Computed values

C on Hf's site near the interface of monoclinic HfO2(001) on amorphous SiO2, interface 2 + 0.4 Å into m-HfO2, 7 oxygen neighbours by DFT-HSE06 (remark: one site in one model; this method missed its lab check) → isotropic O-17 hyperfine coupling of the atom with the most spin (charge state +1) -45.0 MHz
adsorbate-free (100) surface of Si0.5Ge0.5 with p(2×2)-ordered tilted dimers, surface Si atom (bonded to 2 Si and Ge, and to F of the adsorbate; 0.5 Å below the adsorbate-free surface's top heavy atom) beside reacted SF6 (split into F3S (on Ge), F (on Ge) and 2 × F (on Si)), adsorbed at a surface density of 0.82 × 10¹⁴ per cm² by r2SCAN+rVV10 (remark: one random arrangement of the alloy; other products may be lower) → bond length Si-Si 2.36 Å, bond length Si-Ge 2.47 Å, bond length Si-F (to the adsorbate) 1.60 Å
zinc-blende GaP, H at an interstitial site (H(i)), M_tot = 1 μ_B at q = 0, M_tot = 0 μ_B at q = -1, metastable state at q = -1 by HISS (remark: one charge is never the lowest (negative U); such values missed their lab check) → emission width at 0 K (electron capture at charge 0) 0.18 eV, emission width at 0 K (hole capture at charge -1) 0.19 eV
Co (Fm-3m), Mn_Co + O_i defect complex, 108-site supercell, 3.98 Å separation, 1 shared host neighbour, O coordinated by 6 Co, parallel moments by DFT-r2SCAN → magnetic moment of Mn 3.42 μB, magnetic moment of O 0.17 μB
diffusion of the pair of substitutional B and a vacancy on Si sites along the (211) twin boundary in C11b WSi2 by DFT-PBEsol (remark: not checked against measurements) → segregation energy from the same defect in bulk WSi2 (negative if bound) -1.82 eV
amorphous In-Ga-Zn oxide (In:Ga:Zn = 3:2:1), In atom (bonded to 7 O; to 6 O without the defect; 2.58 Å from the defect) at interstitial H (charge +1; as a hydroxyl; nearest metals Zn at 2.3 Å, Ga at 2.4 Å, In at 2.6 Å, Ga at 3.0 Å and In at 3.0 Å) by DFT-r2SCAN (remark: not checked against measurements; a learned potential made the glass; without the cell's charged background, about 0.2 eV higher per unit of positive charge; with the core hole its sign may differ) → initial-state In 1s binding-energy shift (relative to its element's mean in the defect-free film) 0.52 eV, initial-state In 1s binding-energy shift (relative to the same atom without the defect) 0.14 eV
NbC (Fm-3m), solute Ir atoms, chemical potentials bounded by the elemental phases or spontaneous vacancy formation, competing compounds not considered by DFT-r2SCAN (remark: this method missed its lab check; this route is in doubt) → equilibrium activation energy of diffusion by Nb vacancies, from its most stable site (Nb-rich) 7.14 eV, equilibrium activation energy of diffusion by C vacancies, from its most stable site (Nb-rich) 4.07 eV, equilibrium activation energy of diffusion by Nb vacancies, from its most stable site (C-rich) 7.07 eV, equilibrium activation energy of diffusion by C vacancies, from its most stable site (C-rich) 4.26 eV
amorphous gallium zinc oxide with an atomic Ga:Zn ratio of 1:5, O atom (bonded to 1 Ga and 2 Zn; 3.78 Å from the defect) at interstitial H (charge -1; as H on metal; nearest metals Zn at 1.6 Å, Zn at 1.7 Å, Zn at 2.7 Å, Zn at 2.9 Å and Zn at 3.0 Å) by HSE06 on r2SCAN geometries (remark: such values missed their lab check; a learned potential made the glass; usually not the lowest form at this charge; includes a lasting rearrangement of the glass) → quadrupole coupling C_Q of ¹⁷O 5.56 MHz